| compound | space group | theory | result |
|---|---|---|---|
| hexagonal Fe$_6$Ge$_6$Mn | P6/mmm | DFT (r2SCAN) | states at the Fermi level per eV per atom of its element (Mn 3d) 0.26; states at the Fermi level per eV per atom of its element (Fe 3d) 0.52; states at the Fermi level per eV per atom of its element (Ge 4s) 0.061; states at the Fermi level per eV per atom of its element (Ge 4p) 0.19 |
| orthorhombic InRu$_2$Y$_2$ | Immm | DFT (r2SCAN) | states at the Fermi level per eV per atom of its element (Y 4d) 0.48; states at the Fermi level per eV per atom of its element (Ru 4d) 0.81; states at the Fermi level per eV per atom of its element (In 5s) 0.042; states at the Fermi level per eV per atom of its element (In 5p) 0.38 |
| rhombohedral Bi$_{10}$Se$_3$ | R$\bar{3}$m | r2SCAN+rVV10 | states at the Fermi level per eV per atom of its element (Bi 6s) 0.007; states at the Fermi level per eV per atom of its element (Bi 6p) 0.074; states at the Fermi level per eV per atom of its element (Se 4p) 0.025 |
| monoclinic Te$_6$V$_2$W | C2/m | r2SCAN+rVV10 | states at the Fermi level per eV per atom of its element (V 3d) 0.28; states at the Fermi level per eV per atom of its element (W 5d) 0.28; states at the Fermi level per eV per atom of its element (Te 5s) 0.002; states at the Fermi level per eV per atom of its element (Te 5p) 0.087 |